| Compound | Symmetry | Case | Method | Result |
|---|---|---|---|---|
| Ta<sub>12</sub>O<sub>29</sub> | #12 | - | r2SCAN meta-GGA | rms displacement along one axis at 0 K (Ta) 0.027 Å; rms displacement along one axis at 0 K (O) 0.058 Å |
| Sc<sub>3</sub>InN<sub>2</sub> | #194 | - | r2SCAN meta-GGA | rms displacement along one axis at 298 K (Sc) 0.060 Å; rms displacement along one axis at 298 K (In) 0.087 Å; rms displacement along one axis at 298 K (N) 0.066 Å |
| MoP<sub>2</sub>O<sub>8</sub> | #18 | - | r2SCAN and r2SCAN+rVV10 | refractive indices for light polarised (along a) 1.712; refractive indices for light polarised (along b) 1.771; refractive indices for light polarised (along c) 1.686 |
| ScNiAl2 | Cmcm | - | r2SCAN meta-GGA | mean on site force constant (Sc) 111 N/m; mean on site force constant (Ni) 142 N/m; mean on site force constant (Al) 133 N/m |
| K<sub>2</sub>CdPb | #63 | - | r2SCAN meta-GGA | rms displacement at 298 K (Pb, a) 0.184 Å; rms displacement at 298 K (Pb, b) 0.143 Å; rms displacement at 298 K (Pb, c) 0.158 Å |
| Nb2O3 | C2/c | holes | HSE06 with spin–orbit coupling | Seebeck coefficient at 900 K (doping 1e+18 per cm³) -5 μV/K; Seebeck coefficient at 900 K (doping 1e+19 per cm³) -5 μV/K; Seebeck coefficient at 900 K (doping 1e+20 per cm³) -5 μV/K; Seebeck coefficient at 900 K (doping 1e+21 per cm³) 2 μV/K |
| YWB<sub>4</sub> | #55 | at a temperature of 300 K | r2SCAN meta-GGA | lattice thermal conductivity (a) 37 W/(m K); lattice thermal conductivity (b) 33 W/(m K); lattice thermal conductivity (c) 54 W/(m K) |
| Ti<sub>6</sub>C<sub>2</sub>N | #136 | - | r2SCAN meta-GGA | mean linear thermal expansion (100 K) 1.7 ppm/K; mean linear thermal expansion (200 K) 4.1 ppm/K; mean linear thermal expansion (300 K) 5.4 ppm/K; mean linear thermal expansion (400 K) 6.1 ppm/K; mean linear thermal expansion (500 K) 6.5 ppm/K; mean linear thermal expansion (700 K) 7.0 ppm/K |